First-principles data

Crystal & Space group & Functional & Result \\
\hline
tetragonal Y4RuCu3 intermetallic & P4/mmm & DFT-r2SCAN & first-neighbor distance r(Y–Ru) 2.94 Å; first-neighbor distance r(Y–Cu) 2.98 Å \\
tetradymite-type Sb2Te2Se & R-3m & r²SCAN+rVV10 & first-neighbor distance r(Sb–Te) 2.98 Å; first-neighbor distance r(Sb–Se) 3.01 Å \\
TlBeSbCl6 & P3 & r²SCAN+rVV10 & first-neighbor distance r(Be–Cl) 1.94 Å; first-neighbor distance r(Sb–Cl) 2.39 Å; first-neighbor distance r(Tl–Cl) 3.22 Å \\
tetragonal La4GeSe3 & I4/mmm & r²SCAN+rVV10 & first-neighbor distance r(La–Ge) 3.02 Å; first-neighbor distance r(La–Se) 3.06 Å \\
trigonal Ca5O4(OH)2 & P-3m1 & r²SCAN+rVV10 & first-neighbor distance r(O–H) 0.96 Å; first-neighbor distance r(Ca–O) 2.31 Å \\
monoclinic titanium iridium bismuth arsenide (Ti2Ir2BiAs) & Pm & DFT-r2SCAN & first-neighbor distance r(Ti–Ir) 2.48 Å; first-neighbor distance r(Ir–As) 2.52 Å; first-neighbor distance r(Ir–Bi) 2.66 Å \\
quadruple perovskite LaCu3Ru4O12 & - & DFT-r2SCAN & first-neighbor distance r(Cu–O) 1.93 Å; first-neighbor distance r(Ru–O) 2.00 Å; first-neighbor distance r(La–O) 2.64 Å \\
tetragonal magnesium platinum antimonide (Mg4Pt15Sb) & P4/mmm & DFT-r2SCAN & first-neighbor distance r(Mg–Pt) 2.76 Å; Pt–Pt nearest-neighbor distance 2.77 Å; first-neighbor distance r(Pt–Sb) 2.79 Å \\
monoclinic barium iridium oxide (Ba6IrO2) & C2/c & r²SCAN+rVV10 & first-neighbor distance r(Ba–O) 2.41 Å; first-neighbor distance r(Ba–Ir) 2.97 Å \\
Na6Be8O11 & P-1 & DFT-r2SCAN & first-neighbor distance r(Be–O) 1.53 Å; first-neighbor distance r(Na–O) 2.28 Å \\
monoclinic ThTeSeI2 & C2/m & r²SCAN+rVV10 & first-neighbor distance r(Te–Se) 2.54 Å; first-neighbor distance r(Th–Se) 2.97 Å; first-neighbor distance r(Th–I) 3.16 Å \\
rhombohedral silver manganese fluoride (Ag6MnF12) & R-3 & r²SCAN+U & first-neighbor distance r(Mn–F) 1.83 Å; first-neighbor distance r(Ag–F) 2.17 Å \\
hexagonal chromium nickel arsenide (CrNiAs) & P-62m & DFT-r2SCAN & first-neighbor distance r(Ni–As) 2.35 Å; first-neighbor distance r(Cr–As) 2.52 Å \\
triclinic chromium vanadium molybdenum oxide (CrVMoO7) & P-1 & r²SCAN+U & first-neighbor distance r(V–O) 1.65 Å; first-neighbor distance r(Mo–O) 1.70 Å; first-neighbor distance r(Cr–O) 1.94 Å \\
orthorhombic zirconium gallium nitride (Zr4GaN2) & Cmcm & DFT-r2SCAN & first-neighbor distance r(Zr–N) 2.26 Å; first-neighbor distance r(Zr–Ga) 2.70 Å \\
Zn5Te4Se & P3m1 & r²SCAN+rVV10 & first-neighbor distance r(Zn–Se) 2.45 Å; first-neighbor distance r(Zn–Te) 2.61 Å \\
CaC2-type barium peroxide & - & DFT-r2SCAN & O–O nearest-neighbor distance 1.48 Å; first-neighbor distance r(Ba–O) 2.69 Å \\
trigonal ytterbium zinc arsenide (YbZn2As2) & P-3m1 & DFT-r2SCAN & first-neighbor distance r(Zn–As) 2.51 Å; first-neighbor distance r(Yb–As) 2.96 Å \\
cubic thallium silver telluride (Tl7Ag36Te22) & Fm-3m & r²SCAN+rVV10 & first-neighbor distance r(Ag–Te) 2.84 Å; first-neighbor distance r(Tl–Ag) 3.49 Å; first-neighbor distance r(Tl–Te) 3.51 Å \\
tetragonal YbNi2B2C (ytterbium nickel borocarbide) & I4/mmm & DFT-r2SCAN & first-neighbor distance r(B–C) 1.48 Å; first-neighbor distance r(Ni–B) 2.07 Å; first-neighbor distance r(Yb–C) 2.47 Å \\
BaMo4O8(PO4)2 & I-42m & DFT-r2SCAN & first-neighbor distance r(P–O) 1.54 Å; first-neighbor distance r(Mo–O) 1.69 Å; first-neighbor distance r(Ba–O) 2.90 Å \\
tetragonal thorium ruthenium germanide (ThRu2Ge2) & I4/mmm & DFT-r2SCAN & first-neighbor distance r(Ru–Ge) 2.44 Å; first-neighbor distance r(Th–Ru) 3.28 Å \\
monoclinic InVO4 & C2/m & DFT-r2SCAN & first-neighbor distance r(V–O) 1.66 Å; first-neighbor distance r(In–O) 2.09 Å \\
zinc-blende indium arsenide & F-43m & r²SCAN+rVV10 & first-neighbor distance r(In–As) 2.63 Å \\
simple hexagonal graphite (carbon) & - & r²SCAN+rVV10 & C–C nearest-neighbor distance 1.42 Å \\
monoclinic TiGe2O6 & C2/c & DFT-r2SCAN & first-neighbor distance r(Ge–O) 1.73 Å; first-neighbor distance r(Ti–O) 1.82 Å \\
orthorhombic Sc2Se3 (scandium(III) selenide) & Fddd & DFT-r2SCAN & first-neighbor distance r(Sc–Se) 2.69 Å \\
monoclinic platinum chromium telluride (PtCrTe4) & P2/m & r²SCAN+rVV10 & first-neighbor distance r(Pt–Te) 2.69 Å; first-neighbor distance r(Cr–Te) 2.70 Å \\
monoclinic magnesium iron chloride (Mg3FeCl8) & C2/m & r²SCAN+U+rVV10 & first-neighbor distance r(Fe–Cl) 2.49 Å; first-neighbor distance r(Mg–Cl) 2.49 Å \\
monoclinic nickel zirconium tin sulfide (NiZrSnS3) & P2_1/m & r²SCAN+rVV10 & first-neighbor distance r(Ni–S) 2.22 Å; first-neighbor distance r(Zr–S) 2.51 Å; first-neighbor distance r(Sn–S) 2.77 Å \\
monoclinic Sr2Sb2O2Se3 & C2/m & DFT-r2SCAN & first-neighbor distance r(Sb–O) 1.96 Å; first-neighbor distance r(Sr–O) 2.48 Å; first-neighbor distance r(Sb–Se) 2.83 Å \\
rhombohedral Ti2AsTe2 & R-3m & r²SCAN+rVV10 & first-neighbor distance r(Ti–As) 2.57 Å; first-neighbor distance r(Ti–Te) 2.77 Å \\